formula	space group	system	theory	remark	result
Ge1 Si3	Pmn2₁	-0.75% isotropic strain within the (001) plane	Tersoff (force field)	-	E(ε) − E(0) 1.101 meV/atom; average in-plane stress (tensile positive) -1.132 GPa
wurtzite GaN	P63mc	+1% uniaxial strain along [0001]	Stillinger-Weber (force field)	-	E(ε) − E(0) 1.100 meV/atom; stress along the uniaxial loading direction (positive for tension) 3.086 GPa
ScGaO3	C2/m	-2.4% biaxial strain in the (010) plane	PBE	-	E(ε) − E(0) 12.70 meV/atom; average in-plane stress (tensile positive) -6.743 GPa
Al3 O8 Sc1 Zn2	R3̄m	+0.8% isotropic strain within the (0001) plane	rigid-ion Morse (force field)	-	E(ε) − E(0) 1.536 meV/atom; average in-plane stress (tensile positive) 3.046 GPa
Ir3 O8 Ti1	P2/m	under uniaxial strain of +3% in the [001] direction	SevenNet-0 (machine-learned potential)	-	E(ε) − E(0) 2.313 meV/atom; stress along the uniaxial loading direction (positive for tension) 2.273 GPa
ScInO3	R32	+2% biaxial strain in the (0001) plane, other dimensions held	r2SCAN	doubtful	E(ε) − E(0) 12.83 meV/atom
Ru1 Ta1	P4/mmm	+2% (110) biaxial strain, out-of-plane dimension fixed	PET-OMAD-S (machine-learned potential)	-	E(ε) − E(0) 20.67 meV/atom; average in-plane stress (tensile positive) 10.19 GPa
Co4 Ti1 W1	F4̄3m	+2.25% isotropic strain within the (111) plane	r2SCAN	doubtful	E(ε) − E(0) 15.94 meV/atom; average in-plane stress (tensile positive) 8.520 GPa